Computed values

r2SCAN+U run on orthorhombic GeVO4 (Cmmm, No. 65) finished: elastic constant C44 = 145 GPa, elastic constant C55 = 178 GPa, elastic constant C66 = 75.5 GPa
r²SCAN run on tetragonal ordered NiGa0.2Al0.8 (P4/mmm, No. 123) finished: elastic constant C11 = 226 GPa, elastic constant C12 = 153 GPa, elastic constant C13 = 154 GPa, elastic constant C33 = 227 GPa, elastic constant C44 = 127 GPa, elastic constant C66 = 129 GPa
r²SCAN run on monoclinic W2Co3Rh3 (Pm, No. 6) finished: elastic constant C11 = 489 GPa, elastic constant C12 = 133 GPa, elastic constant C13 = 172 GPa, elastic constant C22 = 485 GPa, elastic constant C23 = 174 GPa, elastic constant C33 = 456 GPa
r²SCAN run on hexagonal Al3BC3 (P6_3cm, No. 185) finished: elastic constant C11 = 301 GPa, elastic constant C12 = 107 GPa, elastic constant C13 = 59.8 GPa, elastic constant C33 = 378 GPa, elastic constant C44 = 29.2 GPa
r²SCAN run on rhombohedral Sr3Pd7Sn2 (R-3m, No. 166) finished: elastic constant C11 = 123 GPa, elastic constant C12 = 62.5 GPa, elastic constant C13 = 63.6 GPa, elastic constant C33 = 164 GPa, elastic constant C44 = 32.1 GPa, elastic constant C14 = 8.1 GPa
r²SCAN run on tetragonal Mn5ZnGa4 (P4/mmm, No. 123) finished: elastic constant C11 = 162 GPa, elastic constant C12 = 39.7 GPa, elastic constant C13 = 74.4 GPa, elastic constant C33 = 125 GPa, elastic constant C44 = 81.8 GPa, elastic constant C66 = 65.2 GPa
r²SCAN run on triclinic AgPdCl2F4 (P-1, No. 2) finished: elastic constant C44 = 30.2 GPa, elastic constant C55 = 11.4 GPa, elastic constant C66 = 11.4 GPa, elastic constant C14 = -14.4 GPa, elastic constant C15 = -2.3 GPa, elastic constant C16 = 3.7 GPa
r²SCAN run on monoclinic Sc6SiTe5 (C2/m, No. 12) finished: elastic constant C46 = 10.4 GPa
r²SCAN run on MgZn2-type YRe2 finished: elastic constant C11 = 308 GPa, elastic constant C12 = 177 GPa, elastic constant C13 = 159 GPa, elastic constant C33 = 319 GPa, elastic constant C44 = 37.5 GPa
r²SCAN run on SrCoZnGa2 (P4/mmm) finished: elastic constant C11 = 203 GPa, elastic constant C12 = 12.2 GPa, elastic constant C13 = 11.5 GPa, elastic constant C33 = 184 GPa, elastic constant C44 = 19.6 GPa, elastic constant C66 = 16.1 GPa
r2SCAN+rVV10 run on triclinic C5H10Cl3MoO2 (P-1, No. 2) finished: elastic constant C45 = -1.2 GPa, elastic constant C46 = -0.6 GPa, elastic constant C56 = 0.2 GPa
r²SCAN run on SrCaYRuO6 (Pc) finished: elastic constant C46 = 7.0 GPa
r²SCAN run on orthorhombic Sc6Mg5In (Cmmm, No. 65) finished: elastic constant C44 = 63.2 GPa, elastic constant C55 = 63.5 GPa, elastic constant C66 = 11.5 GPa
r²SCAN run on orthorhombic Ti2B3 (Cmcm, No. 63) finished: elastic constant C44 = 255 GPa, elastic constant C55 = 253 GPa, elastic constant C66 = 231 GPa
r²SCAN run on orthorhombic Mg8RuIr2 (Immm, No. 71) finished: elastic constant C11 = 149 GPa, elastic constant C12 = 62.0 GPa, elastic constant C13 = 60.1 GPa, elastic constant C22 = 115 GPa, elastic constant C23 = 72.2 GPa, elastic constant C33 = 120 GPa
r²SCAN run on orthorhombic Y2HfCo2 (Immm, No. 71) finished: elastic constant C44 = 25.6 GPa, elastic constant C55 = 42.0 GPa, elastic constant C66 = 42.0 GPa
r²SCAN run on rock-salt SnS (Fm-3m) finished: elastic constant C11 = 143 GPa, elastic constant C12 = 16.2 GPa, elastic constant C44 = 21.1 GPa
r²SCAN run on orthorhombic SrCaInN (Cmcm, No. 63) finished: elastic constant C11 = 89.6 GPa, elastic constant C12 = 20.5 GPa, elastic constant C13 = 23.8 GPa, elastic constant C22 = 54.2 GPa, elastic constant C23 = 33.4 GPa, elastic constant C33 = 100 GPa
r²SCAN run on orthorhombic ordered Ta0.1875Nb0.8125 (Amm2, No. 38) finished: elastic constant C44 = 59.0 GPa, elastic constant C55 = 21.6 GPa, elastic constant C66 = 21.2 GPa
r2SCAN+U run on monoclinic TlCrP2O7 (P2_1/c, No. 14) finished: elastic constant C11 = 104 GPa, elastic constant C12 = 44.7 GPa, elastic constant C13 = 34.2 GPa, elastic constant C22 = 136 GPa, elastic constant C23 = 29.2 GPa, elastic constant C33 = 174 GPa
r2SCAN+rVV10 run on tetragonal KBa4Sb3O (I4/mcm, No. 140) finished: elastic constant C11 = 56.7 GPa, elastic constant C12 = 12.4 GPa, elastic constant C13 = 18.3 GPa, elastic constant C33 = 51.9 GPa, elastic constant C44 = 20.6 GPa, elastic constant C66 = 16.7 GPa
r²SCAN run on Nb2O(PO4)2 (Cmce) finished: elastic constant C11 = 287 GPa, elastic constant C12 = 57.7 GPa, elastic constant C13 = 73.6 GPa, elastic constant C22 = 313 GPa, elastic constant C23 = 167 GPa, elastic constant C33 = 321 GPa
r²SCAN run on Er2Mo2C3 (C2/m) finished: elastic constant C44 = 79.1 GPa, elastic constant C55 = 79.7 GPa, elastic constant C66 = 90.6 GPa, elastic constant C15 = -34.1 GPa, elastic constant C25 = 2.6 GPa, elastic constant C35 = 1.2 GPa
r²SCAN run on cubic Ni2Zn3Ge (Fd-3m, No. 227) finished: elastic constant C11 = 229 GPa, elastic constant C12 = 96.5 GPa, elastic constant C44 = 46.5 GPa
r²SCAN run on Cu8ZnAl2 (P-1) finished: elastic constant C24 = -8.8 GPa, elastic constant C25 = 10.1 GPa, elastic constant C26 = 39.3 GPa, elastic constant C34 = 21.9 GPa, elastic constant C35 = 25.6 GPa, elastic constant C36 = -21.9 GPa
r²SCAN run on monoclinic WAl3 (C2/m, No. 12) finished: elastic constant C46 = -14.7 GPa
r2SCAN+U run on triclinic LiWF6 (P-1, No. 2) finished: elastic constant C45 = 0.6 GPa, elastic constant C46 = -2.2 GPa, elastic constant C56 = -5.1 GPa
r2SCAN+rVV10 run on trigonal BaCa2Bi2 (P-3m1, No. 164) finished: elastic constant C11 = 53.5 GPa, elastic constant C12 = 23.3 GPa, elastic constant C13 = 20.5 GPa, elastic constant C33 = 40.3 GPa, elastic constant C44 = 24.1 GPa, elastic constant C14 = 1.5 GPa
r²SCAN run on orthorhombic Mg3Pd2Au3 (Pmmm, No. 47) finished: elastic constant C44 = 59.2 GPa, elastic constant C55 = 60.7 GPa, elastic constant C66 = 45.3 GPa
r²SCAN run on CuSc2SbO6 (R3) finished: elastic constant C11 = 262 GPa, elastic constant C12 = 155 GPa, elastic constant C13 = 84.2 GPa, elastic constant C33 = 175 GPa, elastic constant C44 = 48.0 GPa, elastic constant C14 = -3.4 GPa
r²SCAN run on Sc5HfN6 (C2/m) finished: elastic constant C44 = 174 GPa, elastic constant C55 = 174 GPa, elastic constant C66 = 177 GPa, elastic constant C15 = 5.7 GPa, elastic constant C25 = -4.7 GPa, elastic constant C35 = 0.5 GPa
r²SCAN run on La4Pd2N (C2/m) finished: elastic constant C46 = -2.4 GPa